DFT results

formula, space group, case, theory, remark, result
"layer of P adatoms on Si-terminated RhSi (011) (MnP-type, axes b < a < c)", -, periodic surface cell of 1.58 square nanometres, r²SCAN+rVV10//rev-vdW-DF2, not checked against measurements, "mean formation energy per adsorbate at 0.6 per nm², against PH3(g) and H2(g) -0.96 eV; mean formation energy per adsorbate at 2.5 per nm², against PH3(g) and H2(g) -0.98 eV; mean formation energy per adsorbate at 7.6 per nm², against PH3(g) and H2(g) -0.66 eV; mean formation energy per adsorbate at 10.1 per nm², against PH3(g) and H2(g) -0.68 eV; mean formation energy per adsorbate at 12.6 per nm², against PH3(g) and H2(g) -0.61 eV; mean formation energy per adsorbate at 13.9 per nm², against PH3(g) and H2(g) -0.57 eV"
interstitial H near the Al2O3/GaN(0001) interface, -, "site in GaN, distance to interface 1 = 2.5 Å, GaN(0001) of Ga polarity next to Al2O3, q = +1: bound to 1 N, q = -1: bound to 2 Ga", TASK, one site in one model; a metastable level in HSE06; the same calculation in HSE06 missed its lab check, "trap energy E_T − E_V for the 0/-1 transition, with respect to the GaN valence band 1.23 eV"
tetragonal TiBaO3, "P4mm, #99", Ru_{Ba} defect, HSE06, the perfect host is probably unstable at 0 K; a charge may not be stable; a further charge may be stable; the carriers may be the host's own, "maximum stable charge state, q_max 6 e"
the gas-phase dissociative ionization e⁻ + SiH2Br2 → SiHBr2⁺ + H + 2 e⁻, -, -, PBE0-D3(BJ)//ωB97X-D3(BJ), not checked against measurements, 0 K thermochemical threshold energy 11.30 eV
clean Ru(0001), -, "C atom (in C2H5N; bonded to 3 H and N) of the adsorbed product of the step NMe2* → MeN=CH2* + H* (earlier: NMe2 is adsorbed alone), at a coverage of 0.99/nm²", PBEsol ΔSCF on r²SCAN+rVV10 geometries, not checked against measurements; the product may have lower forms, "core-level C 1s binding-energy shift (relative to C bonded to 3 H and N in gaseous HNMe2, after adding the adsorbate-free surface's work function) -1.32 eV"
"unpassivated, adsorbate-free Si(001) surface, 2×1", -, "reaction SiH2Cl2(g) → SiHCl2* + H* (dissociative adsorption; SiHCl2 goes to the Ge atom and H to the Si atom) at the two atoms of one dimer (bare Si and bare Ge), 2.36 nm² simulation cell", transition-state theory on r²SCAN+rVV10, this method missed its lab check on barriers, log10(k/s⁻¹) from the adsorbed state at 800 °C 10.4; log10(k/s⁻¹) from the adsorbed state at 1000 °C 10.6
TaSi2, "P6222, #180", Ni_{Ta} defect, PBEsol + defect scattering theory, not checked against measurements, direction-averaged residual resistivity per atomic percent in the dilute limit 84.0 μΩ cm per at.%
CuAu-ordered GaAlAs2, P-4m2, "Na on Al's site, an ordered alloy", DD-RSH-CAM, this charge state isn't settled, "nearest-neighbour Na–As distance, charge state -2 2.61 Å; displacement of Na from the lattice site in charge state -2 0.02 Å"
amorphous Al2O3 surface with an OH density of 7.2 nm⁻², -, "dicarbonyl(methylcyclopentadienyl)(nitrosyl)molybdenum adsorbed on a full inhibitor layer of aniline (bound by aniline + OH* → C6H6N* + H2O; 4.5 per nm²), 1.11 nm² periodic slab model", transition-state theory on rev-vdW-DF2//r²SCAN+rVV10, not checked against measurements; one patch of a glass that a learned potential made; the slab has a lower form; with estimated vibrations, log10 of the first-order rate constant for molecular desorption in s⁻¹ at 150 °C 12.9
beta-Si3N4, -, "Fe_{i} defect, charge -2, spin 1, about Cs symmetry, nucleus: N with 3 Si at 1.75 to 1.79 Å, 2.45 Å from the atom with the most spin", PBEsol on HSE06 geometries, -, ¹⁴N isotropic hyperfine coupling constant 1.65 MHz; axial part b of the ¹⁴N hyperfine interaction (A∥ = a_iso + 2b) 0.53 MHz; e²Qq/h (¹⁴N) -1.49 MHz; atomic spin population (Voronoi partitioning) 0.006 electrons
otherwise H-covered 4H-SiC(000-1), -, "reaction H(g) + SiH2Cl* → SiH2* + HCl(g) (abstraction by a radical) at a surface C atom, a neighbouring C bears H, 0.98 nm² cell", HSE06-D3(BJ)//r²SCAN+rVV10, "its k-points omit Γ, so the gap may be too wide", calculated band gap of the thin slab before the reaction step (surface states included) 3.81 eV; energy of the slab's highest occupied state with respect to vacuum prior to reaction -5.22 eV; slab LUMO energy relative to vacuum before the reaction step -1.40 eV; calculated E_LUMO − E_HOMO of the thin slab in the TS configuration (surface states counted) 2.35 eV; calculated thin-slab band gap including surface states after the reaction and removal of any gaseous product 2.58 eV; top of the slab's occupied states referenced to vacuum after the step once any gaseous product has left -4.95 eV
porous organosilicate glass (SiCOH) with a CH3:Si ratio of 2:3 (Si27C18O45H54 model), -, "one CO molecule, bottleneck of one cell, d(center–nearest atom) = 2.93 Å in the unperturbed host, guest–host d_min = 2.85 Å for C···H", rev-vdW-DF2 on r²SCAN+rVV10 geometries, "not checked against measurements; the glass is a bond-switching model; what the saddle joins is unconfirmed; a lower path may be missing; the top is approximate, as no saddle converged", "energy barrier for permeation from the gas phase to the highest saddle point on the most favourable path through the glass -0.12 eV; activation energy for diffusion, from the most stable site to the top of the easiest path through the glass 0.10 eV"
Zr_ad on Si-terminated ZrSi(010) (CrB prototype), -, "most stable termination, unreconstructed", RPBE + transition-state theory with r²SCAN vibrations, the same calculation in r2SCAN missed its lab check on pure metals' adatoms; uses lower magnetic states in which it wasn't relaxed, "decimal logarithm of the defect diffusivity in cm²/s for surface migration across [001] at 300 °C -4.5; lg(δD) for surface mass transport, δD in cm³/s, T = 100 °C, across [001], stoichiometric crystal -46.0; lg(δD) for surface mass transport, δD in cm³/s, T = 300 °C, across [001], stoichiometric crystal -33.3; lg(δD) for surface mass transport, δD in cm³/s, T = 400 °C, across [001], stoichiometric crystal -29.7"
"bare cubic TaN(100), distorted", -, "Cl atom (bonded to Ta of the surface) of reacted SiHCl3 (split into Cl2HSi (on Ta) and Cl (on Ta)), coverage 0.65 per nm²", r²SCAN on r²SCAN+rVV10 geometries, "the thin slab distorts; the surface is metastable, as it has a lower form; other products may be lower", ground-state QTAIM charge of Cl -0.67 e; q_Bader(Cl) with the core hole (hole charge included) -0.01 e; Bader electrons gained by the adsorbate upon core-hole creation (overestimates the charge transfer) 0.42
gas-phase reaction Ni(EtCp)2 → NiH(EtCp) + cyclo[C(CHCH3)CHCHCHCH], -, -, optB88-vdW//PBE0-D3(BJ), not checked against measurements, Δ_rH(298 K) 243.9 kJ/mol
gaseous AlHEt2, -, name: diethylhydridoaluminium, ωB97M-V//ωB97X-D3(BJ), -, IE_v 9.26 eV; adiabatic ionization energy 8.50 eV
hydrogen-covered silicon (110) surface, -, "reaction PH3(g) + H* → PH2* + H2(g) (exchange with a surface group; the two bonds swap partners) at a surface Si atom, 1.25 nm² simulation cell", transition-state theory on RPBE//r²SCAN+rVV10, not checked against measurements, "common logarithm of the barrier-crossing frequency per free site, in s⁻¹, from the gas at 1 Torr and 400 °C -15.0; common logarithm of the barrier-crossing frequency per free site, in s⁻¹, from the gas at 1 Torr and 600 °C -10.8; common logarithm of the barrier-crossing frequency per free site, in s⁻¹, from the gas at 1 Torr and 800 °C -8.1; common logarithm of the barrier-crossing frequency per free site, in s⁻¹, from the gas at 1 Torr and 1000 °C -6.2"
nitrogen on oxygen's site in a stack of monoclinic HfO2(010) sandwiched between W(110) electrodes, -, "9.8 angstrom from the electrode's outer atomic plane at interface no. 1, inside monoclinic HfO2, bonding partners 3 Hf, 9.4×10¹³ per square centimetre", LAK, one site in one model, "defect charge state with E_F aligned to the electrode Fermi level -1 e; Bader charge transfer from defect to electrode, in electrons gained by the electrode -0.28; Bader effective charge of the N atom (negative = electrons gained) -1.72 e"
amorphous In-Ga-Zn-O (In:Ga:Zn = 1:3:6), -, hydroxyl's O at interstitial H (charge -1; with two electrons trapped on metals), r²SCAN ΔSCF, a learned potential made the glass; some sites may ionize in a larger cell; some sites include a lasting rearrangement of the glass; most sites are probably less stable than at charge +1, site-to-site variation (1σ) in the O 1s core-level shift across 16 sites 0.59 eV
gas-phase reaction WI3 → WI2 + I, -, -, a collision-limit estimate on r²SCAN-D4//PBE0-D3(BJ) with Lindemann falloff, not checked against measurements, log10 of the upper limit to the rate constant in s⁻¹ at 300 °C in 100 Pa of N2 -13.5
wurtzite-structure AlN containing 8.33 at.% strontium and 8.33 at.% zirconium relative to total cations, -, "zero stress, one Al40Sr4Zr4N48 special quasirandom structure (SQS)", r²SCAN, -, longitudinal acoustic velocity along c (open circuit) 9.19 km/s
polar orthorhombic (Pca21) Hf0.75Zr0.25O2, -, "stress-free, one quasi-random Hf24Zr8O64 cell, single domain, axis 1 the long one and 3 along the polarization as counted from fluorite", r²SCAN, not checked against measurements, "piezoelectric charge constant d33 -1.7 pm/V; piezoelectric charge constant d31 -3.6 pm/V; piezoelectric charge constant d32 -2.0 pm/V; piezoelectric charge constant d15 -3.2 pm/V; piezoelectric charge constant d24 6.9 pm/V; effective piezoelectric coefficient d33,f of a clamped film along c -3.28 pm/V"
"MoO2I2 + SiH2Cl2 → MoO(SiH2ClO)ClI2 (addition, gas phase)", -, -, ωB97X-D3(BJ), -, distance in the product between the formerly bonded Si and Cl atoms 3.88 Å; MBO of the broken Si–Cl bond in the product 0.00; interatomic distance R(Mo-Cl) of the newly created bond in the product 2.28 Å; Mayer bond order of the product's new molybdenum–chlorine bond 1.08; interatomic distance R(Si-O) of the newly created bond in the product 1.66 Å; Mayer bond order of the product's new silicon–oxygen bond 1.01
bare TiN(100), -, "reaction Ru(EtCp)(dmpd) → Ru(dmpd)* + EtCp* (Ru(EtCp)(dmpd) = (2,4-dimethylpentadienyl)(ethylcyclopentadienyl)ruthenium), 1.16 nm² cell, gas at 10 Pa", transition-state theory on rev-vdW-DF2//r²SCAN+rVV10, "this method missed its lab check on sticking probabilities; a higher saddle may lie on the way; a lower path may exist; crowded by its periodic images; the product can fall back, so it assumes a further step that takes 1 s; with estimated vibrations", "log10 of net reaction events per site per second at 150 °C, disregarding competing reactions -8.2; log10 of net reaction events per site per second at 250 °C, disregarding competing reactions -9.0; log10 of net reaction events per site per second at 350 °C, disregarding competing reactions -9.8; log10 of net reaction events per site per second at 450 °C, disregarding competing reactions -10.3"
net ALD reaction MoBr4(g) + 4/3 Si3H8(g) → MoSi2(s) + 16/3 H2(g) + 2 SiBr2(g), -, -, ωB97M-V with measured sublimation enthalpies and rev-vdW-DF2's formation energy of the solid, this method missed its lab check, "change in enthalpy on reaction, ΔH, at 298 K -2.64 eV"
hydrogen-terminated Ge(001)-2×1 surface, -, "neutral B atom on Ge's site, 1.28 nm² simulation cell", rev-vdW-DF2//r²SCAN+rVV10, r2SCAN+rVV10 missed its lab check, "energy of the atom in the sixth layer relative to the ninth layer 0.01 eV; segregation energy from the ninth atomic layer to the top atomic layer, with that site's H gone to the gas as ½ H2 (negative if favourable) 0.88 eV"
clean Pt(111), -, "reaction MoCl5 → MoCl4* + Cl*, 1.07 nm² periodic slab model", RPBE//r²SCAN+rVV10, r2SCAN+rVV10 missed its lab check on barriers; includes a change of the surface's moments; its electronic state is in doubt, activation barrier relative to the adsorbed state 0.07 eV
CoSi2, Fm-3m, -, RPBE + defect scattering theory, not checked against measurements, "specific residual resistivity of excess Co present as Co_i, per at.% at low concentration 8.08 uOhm cm; off-stoichiometry residual resistivity coefficient per at.% Si excess, for Si atoms occupying Co sites at low defect concentration 7.46 uOhm cm"
HfZrO4, Pc, "C on O's site next to Si on Hf's site, polar orthorhombic phase, Hf and Zr in alternate (001) planes, charge +4, at a 4-fold site of O, C1 symmetry, local vibrational mode: the highest of 5, an asymmetric O-C-Si stretch", HSE06 at r²SCAN's lattice, "its lab check passed, but had no case like this", harm. freq. 1481 cm⁻¹
amorphous HfO2 surface with an OH density of 6.7 nm⁻², -, "reaction [C6H13S]* + HfCp(NMe2)3 → NMe2* + [C6H13S]Hf(C5H5)(NMe2)2 (HfCp(NMe2)3 = (cyclopentadienyl)tris(dimethylamido)hafnium) at a full inhibitor layer of hexanethiol (bound by HexSH + OH* → C6H13S* + H2O; 4.2 per nm²), 1.19 nm² periodic slab model", HSE06-D3(BJ)//r²SCAN+rVV10, not checked against measurements; in the adsorbed product the ligand only bridges to the surface; one patch of a glass that a learned potential made; other bonds change too, ΔE_rxn (separated reactants → adsorbed products) 2.02 eV
"a-SiOₓ (x = 1.75, Si40O70 model)", -, "reaction Si-O + HF → Si-F + H-O of one molecule with one Si-O bond, final state, one representative site with initial d(Si–O) = 1.62 Å and ∠Si–O–Si = 125°, attacked Si neighbors 4 O, leaving O neighbors 2 Si", r²SCAN+rVV10, the glass is a bond-switching model; the attacked bond doesn't fully break, separation between the Si under attack and the departing O 2.07 Å; Si–F_mol distance at the attacked Si 1.60 Å; separation between the incoming molecule's F and the transferred H 2.38 Å; distance of the transferred hydrogen atom from the leaving oxygen atom 0.98 Å
"Si(100)-(2×1), with one H on each dimer atom versus amorphous Si3N4 with 4.3 NH2 and 4.3 NH per nm²", -, "initial uptake of SiH2I2 with no inhibitor, partial pressure of the precursor: 10 Pa", transition-state theory on ωB97M-V//r²SCAN+rVV10 (no better than guessing on published processes), "r2SCAN+rVV10 missed its lab check on sticking probabilities; first steps on ideal surfaces, not a film's selectivity; one patch of a glass that a learned potential made; the limits are for a further step that takes 1 s or no time; the slab has a lower form; this approach missed its lab check on selectivity; uptake on H-terminated Si is rough", lower limit of log₁₀[r_uptake(H-terminated Si)/r_uptake(Si3N4)] at 250 °C -15.1; lower limit of log₁₀[r_uptake(H-terminated Si)/r_uptake(Si3N4)] at 400 °C -11.3; lower limit of log₁₀[r_uptake(H-terminated Si)/r_uptake(Si3N4)] at 550 °C -8.8; upper limit at 250 °C of log10(uptake rate on H-terminated Si / uptake rate on Si3N4) -13.6; upper limit at 400 °C of log10(uptake rate on H-terminated Si / uptake rate on Si3N4) -10.1; upper limit at 550 °C of log10(uptake rate on H-terminated Si / uptake rate on Si3N4) -7.8